Computed values

zincite (ZnO), Li-for-Zn substitution complexed with a S-for-O substitution (LiZn–SO), charge 0, spin 1/2, about Cs symmetry, nucleus: O with 1 Li at 1.87 Å and 3 Zn at 1.94 to 1.95 Å, 3.19 Å from the atom with the most spin, mean of 2 alike by HSE06 (remark: this charge is never the stable one) → ¹⁷O A_iso -9.68 MHz, anisotropic ¹⁷O hyperfine coupling constant b (A∥ = a + 2b) -8.44 MHz, nuclear quadrupole coupling constant of ¹⁷O 2.70 MHz, asymmetry parameter η 0.28, spin density integrated over the atom's Voronoi cell 0.049 electrons, l = 0 projected spin population in the atom's PAW sphere 0.002 electrons
an O vacancy near the interface of amorphous Al2O3 on β-Ga2O3(-201), 3.4 Å into the amorphous Al2O3 from interface 1, at a site bonded to 3 Al by r2SCAN (remark: one site in one model; a metastable level in HSE06; the same calculation in HSE06 missed its lab check) → (+1/0) charge-state transition level above the valence-band edge of β-Ga2O3 2.86 eV
gas-phase reaction GeH4 + CH3CH(CH3)OH → GeH3OCH(CH3)2 + H2 by CCSD(T)//ωB97X-D3(BJ) (remark: the same calculation in ωB97M-V missed its lab check on activation energies; its basis overbinds saddles with such heavy atoms, so the barrier is probably too low) → activation enthalpy at 298 K relative to the separated reactants on the singlet surface 181.9 kJ mol⁻¹
antipolar Pbca phase of Hf0.25Zr0.75O2 with 3.12% Ge substitution on the cation sublattice, stress-free, one quasi-random Zr24Hf7GeO64 cell by PBEsol (remark: not checked against measurements) → ΔE vs. Pca2_1 0.1 meV per formula unit